Compound & Symmetry & Functional & Result \\
\hline
NiRhP & P4/nmm & r2SCAN & zz component of the P electric-field-gradient tensor in its principal axis system -2.10 ×10²¹ V/m²; η_Q(P) 0.00 \\
tetragonal SnPtRhMg & I-4m2, no. 119 & r2SCAN & zz component of the Sn electric-field-gradient tensor in its principal axis system -2.73 ×10²¹ V/m²; η_Q(Sn) 0.00 \\